DFT results

r2SCAN+rVV10 predicts that a free-standing (100) film of 8 cation layers cut from tetragonal (P42/nmc) HfO2 (indexed on a 3.6 × 3.6 × 5.2 Å cell, with 3 × (O added as a peroxide) on each face per 37 Å² cell) (remark: not checked against measurements; it may have no barrier to the lower form; only metastable) has a mean bond length of peroxide O bound to 3 cations (at the face with the higher vacuum level) of 2.19 Å and a mean Bader charge of peroxide O bound to 3 cations (at the face with the higher vacuum level) of -0.80 e.